DFT results

BaRh6Si4 (P-6m2, #187)
functional: r2SCAN meta-GGA
remark: metallic, and in good metals electrons carry most of the heat
Wiedemann–Franz electronic thermal conductivity at 300 K: 26 W m-1 K-1
B/G ratio: 2.22
longitudinal wave velocity: 5.88 km/s
S-wave velocity VS: 3.12 km/s
Debye velocity: 3.49 km/s
Debye temperature (ΘD): 420 K
glass limit of κ_lat: 1.1 W m-1 K-1

YB12 (Fm-3m, #225)
functional: r2SCAN meta-GGA
remark: metallic, and in good metals electrons carry most of the heat
Wiedemann–Franz electronic thermal conductivity at 300 K: 83 W m-1 K-1
B/G ratio: 1.06
longitudinal wave velocity: 12.1 km/s
S-wave velocity VS: 7.82 km/s
Debye velocity: 8.58 km/s
Debye temperature (ΘD): 1274 K
glass limit of κ_lat: 3.8 W m-1 K-1
experiment: Debye temperature 1064 K

Rh3In4 (R-3m, #166)
functional: r2SCAN meta-GGA
remark: metallic, and in good metals electrons carry most of the heat
κe at 300 K (Wiedemann–Franz, PBEsol): 63 W m-1 K-1
B/G ratio: 2.52
longitudinal wave velocity: 4.61 km/s
S-wave velocity VS: 2.34 km/s
Debye velocity: 2.63 km/s
Debye temperature (ΘD): 297 K
glass limit of κ_lat: 0.74 W m-1 K-1

Zr2TiIn (P4/mmm)
functional: r2SCAN meta-GGA
remark: metallic, and in good metals electrons carry most of the heat
Wiedemann–Franz electronic thermal conductivity at 300 K: 14 W m-1 K-1
B/G ratio: 2.23
longitudinal wave velocity: 4.74 km/s
S-wave velocity VS: 2.51 km/s
Debye velocity: 2.80 km/s
Debye temperature (ΘD): 301 K
glass limit of κ_lat: 0.71 W m-1 K-1

Mg2HfIn (P4/mmm, #123)
functional: r2SCAN meta-GGA
remark: metallic, and in good metals electrons carry most of the heat
Wiedemann–Franz electronic thermal conductivity at 300 K: 52 W m-1 K-1
B/G ratio: 1.49
longitudinal wave velocity: 4.53 km/s
S-wave velocity VS: 2.70 km/s
Debye velocity: 2.98 km/s
Debye temperature (ΘD): 322 K
glass limit of κ_lat: 0.72 W m-1 K-1

Zr3Al3C (Fd-3m, #227)
functional: r2SCAN meta-GGA
remark: metallic, and in good metals electrons carry most of the heat
κe at 300 K (Wiedemann–Franz, PBEsol): 5.1 W m-1 K-1
B/G ratio: 1.60
longitudinal wave velocity: 6.94 km/s
S-wave velocity VS: 4.06 km/s
Debye velocity: 4.50 km/s
Debye temperature (ΘD): 521 K
glass limit of κ_lat: 1.3 W m-1 K-1

CaRu2GeAs (I4mm)
functional: r2SCAN meta-GGA
remark: metallic, and in good metals electrons carry most of the heat
Wiedemann–Franz electronic thermal conductivity at 300 K: 24 W m-1 K-1
B/G ratio: 1.86
longitudinal wave velocity: 5.22 km/s
S-wave velocity VS: 2.92 km/s
Debye velocity: 3.25 km/s
Debye temperature (ΘD): 370 K
glass limit of κ_lat: 0.90 W m-1 K-1

V3Ru (Fm-3m, #225)
functional: r2SCAN meta-GGA
remark: metallic, and in good metals electrons carry most of the heat
Wiedemann–Franz electronic thermal conductivity at 300 K: 90 W m-1 K-1
B/G ratio: 2.63
longitudinal wave velocity: 6.73 km/s
S-wave velocity VS: 3.38 km/s
Debye velocity: 3.79 km/s
Debye temperature (ΘD): 479 K
glass limit of κ_lat: 1.3 W m-1 K-1

Ti3Nb3Si4 (Amm2, #38)
functional: r2SCAN meta-GGA
remark: metallic, and in good metals electrons carry most of the heat
Wiedemann–Franz electronic thermal conductivity at 300 K: 26 W m-1 K-1
B/G ratio: 1.44
longitudinal wave velocity: 7.81 km/s
S-wave velocity VS: 4.69 km/s
Debye velocity: 5.19 km/s
Debye temperature (ΘD): 620 K
glass limit of κ_lat: 1.5 W m-1 K-1

antiperovskite La3AlN (Pm-3m, #221)
functional: r²SCAN+rVV10
remark: metallic, and in good metals electrons carry most of the heat
electronic thermal conductivity at 300 K from the Wiedemann–Franz law (r2SCAN): 19 W m-1 K-1
B/G ratio: 1.52
longitudinal wave velocity: 4.79 km/s
S-wave velocity VS: 2.83 km/s
Debye velocity: 3.14 km/s
Debye temperature (ΘD): 315 K
glass limit of κ_lat: 0.66 W m-1 K-1

ordered Mg0.5Cd0.5Ag (Fm-3m, #225)
functional: r2SCAN meta-GGA
remark: metallic, and in good metals electrons carry most of the heat
Wiedemann–Franz electronic thermal conductivity at 300 K: 160 W m-1 K-1
B/G ratio: 3.22
longitudinal wave velocity: 3.79 km/s
S-wave velocity VS: 1.78 km/s
Debye velocity: 2.00 km/s
Debye temperature (ΘD): 226 K
glass limit of κ_lat: 0.59 W m-1 K-1

In3Se4 (R-3m, #166)
functional: r²SCAN+rVV10
remark: metallic, and in good metals electrons carry most of the heat
electronic thermal conductivity at 300 K from the Wiedemann–Franz law (r2SCAN): 7.4 W m-1 K-1
B/G ratio: 2.04
longitudinal wave velocity: 3.29 km/s
S-wave velocity VS: 1.79 km/s
Debye velocity: 2.00 km/s
Debye temperature (ΘD): 203 K
glass limit of κ_lat: 0.44 W m-1 K-1